Calculated properties

We ran DFT-PBEsol on rhombohedral HfWCSi (R3m) (-3% (0001) biaxial strain, out-of-plane dimension fixed) and found that its density of electronic states g(E) within roughly 0.2 eV on either side of the Fermi level is 0.502 states/eV per atom, its mean Fermi speed is 4.104 10⁵ m/s, its strain energy per atom is 36.77 meV/atom and its average in-plane normal stress (+ tensile, − compressive) is -14.75 GPa.
We ran DFT (r2SCAN) on rhombohedral InGaAsSb (R3m) ((0001) in-plane biaxial strain of +2%) and found that its density of electronic states g(E) within roughly 0.2 eV on either side of the Fermi level is 0.071 states/eV per atom.
We ran DFT (LDA) on hexagonal Zn₂PH (P6̄m2) (keeping the Zn₂PF lattice) and found that its density of electronic states g(E) within roughly 0.2 eV on either side of the Fermi level is 0.081 states/eV per atom.
When monoclinic PtNi₃Ge₂Si₂ (Pm) (+3.6% (100) biaxial strain, out-of-plane dimension fixed) is calculated with DFT (LDA), the density of electronic states g(E) within roughly 0.2 eV on either side of the Fermi level is 0.359 states/eV per atom.
When cubic RhAl₂ (Fm3̄m) is calculated with MS2, the density of electronic states g(E) within roughly 0.2 eV on either side of the Fermi level is 0.476 states/eV per atom and the mean Fermi speed is 8.129 10⁵ m/s.
We ran DFT-PBE on tetragonal FeCo₂Pd₂ (I4/mmm) and found that its density of electronic states g(E) within roughly 0.2 eV on either side of the Fermi level is 0.855 states/eV per atom, its spin polarization around the Fermi energy is -67.74 % and its maximum local spin moment is 2.706 μB.
We ran DFT (LDA) on cubic SnH₂ (Fm3̄m) and found that its density of electronic states g(E) within roughly 0.2 eV on either side of the Fermi level is 0.221 states/eV per atom and its mean Fermi speed is 9.885 10⁵ m/s.
We ran DFT-PBEsol on orthorhombic GeSi₂C₂Sn (Imm2) (uniaxial [010] strain of +1%) and found that its density of electronic states g(E) within roughly 0.2 eV on either side of the Fermi level is 0.265 states/eV per atom, its strain energy per atom is 0.614 meV/atom and its σ (uniaxial, tension positive) is 1.190 GPa.
When trigonal TaSiC₂ (P3m1) (-1.5% (0001) biaxial strain, out-of-plane dimension fixed) is calculated with DFT-PBEsol, the density of electronic states g(E) within roughly 0.2 eV on either side of the Fermi level is 0.235 states/eV per atom, the strain energy per atom is 9.651 meV/atom and the average in-plane normal stress (+ tensile, − compressive) is -7.893 GPa.
We ran DFT-PBE on Ni6GaSn (P-6m2) (+3.6% biaxial strain in the (0001) plane, other dimensions held) (remark: doubtful) and found that its density of electronic states g(E) within roughly 0.2 eV on either side of the Fermi level is 0.857 states/eV per atom.
We ran vdW-DF-cx on cubic Pb₂FeCoO₆ (Fm3̄m) (P = 12 GPa) and found that its density of electronic states g(E) within roughly 0.2 eV on either side of the Fermi level is 0.571 states/eV per atom, its spin polarization around the Fermi energy is -9.64 % and its maximum local spin moment is 2.422 μB.
When α-ThSi2-type LaSi₂ (I4₁/amd) is calculated with revPBE, the density of electronic states g(E) within roughly 0.2 eV on either side of the Fermi level is 0.501 states/eV per atom.
We ran DFT-PBEsol on trigonal FeNi₃Si₂ (P3̄m1) (keeping the PdNi₃Si₂ lattice) and found that its density of electronic states g(E) within roughly 0.2 eV on either side of the Fermi level is 0.785 states/eV per atom, its spin polarization around the Fermi energy is -19.52 % and its maximum local spin moment is 1.755 μB.
When rhombohedral SnPbGe₂ (R3m) (uniaxial [0001] strain of -0.5%) is calculated with revPBE, the density of electronic states g(E) within roughly 0.2 eV on either side of the Fermi level is 0.106 states/eV per atom.
When hexagonal Sc₂CuGeN₄ (P6̄m2) (keeping the Sc₂CuSiN₄ lattice) is calculated with DFT-PBE, the density of electronic states g(E) within roughly 0.2 eV on either side of the Fermi level is 0.431 states/eV per atom.
We ran DFT-PBEsol on LiMgGa2Ge2 (P3m1) (+6.75% shear strain between [0001] and [1-100]) and found that its density of electronic states g(E) within roughly 0.2 eV on either side of the Fermi level is 0.294 states/eV per atom, its strain energy per atom is 6.961 meV/atom and its shearing stress (τ) is 1.823 GPa.